Simulation summary

| compound | system | method | remark | migration barrier over 10 Å from the lowest-energy site [eV] |
|---|---|---|---|---|
| interstitial Ga atom in porous organosilicate glass (SiCOH) with two methyls per three Si atoms | q = +1, cell-to-cell mean | PBEsol on r2SCAN geometries | not checked against measurements; the glass is a bond-switching model | 0.50 |
| an extra Li atom in amorphous ZnSnO3 | charge +1, mean over cells | DD-PBE0 on r2SCAN geometries | not checked against measurements; a learned potential made the glass | 1.58 |
| K interstitial in a-SiBCN with 8% H | q = +1, cell-to-cell mean | DD-PBE0 on r2SCAN geometries | not checked against measurements; the glass is a bond-switching model; the guest binds to a flaw of the glass in some cells | 1.44 |
| single interstitial Ni atom in a-SiO2 | q = 0, cell-to-cell mean | r2SCAN+rVV10 on r2SCAN geometries | not checked against measurements; a learned potential made the glass | 1.30 |
| single interstitial Mg atom in a-Al3O3N | q = +2, cell-to-cell mean | DD-PBE0 on r2SCAN geometries | not checked against measurements; a learned potential made the glass; a lower path may be missing | 2.55 |
| single interstitial Co atom in a-GeSe2 | q = 0, cell-to-cell mean | HSE06 on r2SCAN geometries | not checked against measurements; a learned potential made the glass; charge or spin leaves the guest in some cells; the guest binds to a flaw of the glass in some cells; an electronic state is unsure | 1.68 |
| an extra Ba atom in organosilicate glass (SiCOH) with two methyl groups to three Si | charge +2, mean over cells | DFT (r2SCAN) | not checked against measurements; the glass is a bond-switching model; a saddle is unconfirmed | 1.75 |
| an extra Ru atom in borophosphosilicate glass with three B and two P to 14 Si | charge +1, mean over cells | r2SCAN+rVV10 on r2SCAN geometries | not checked against measurements; the glass is a bond-switching model | 1.43 |
| single interstitial Zn atom in a-CaMgSi2O6 | q = +2, cell-to-cell mean | r2SCAN+rVV10 on r2SCAN geometries | not checked against measurements; a learned potential made the glass | 2.03 |
| single interstitial Zn atom in a-Si4O5N2 | q = 0, cell-to-cell mean | r2SCAN+rVV10 on r2SCAN geometries | not checked against measurements; a learned potential made the glass | 2.10 |
| surplus Al atom in BPSG with three B and two P atoms per 14 Si atoms | q = +1, cell-to-cell mean | HSE06 on r2SCAN geometries | not checked against measurements; the glass is a bond-switching model | 4.92 |
| extra Na atom in ordinary-density amorphous SiO2 built by bond switching | q = 0, cell-to-cell mean | r2SCAN+rVV10 on r2SCAN geometries | not checked against measurements; the glass is a bond-switching model; charge or spin leaves the guest in some cells | 0.30 |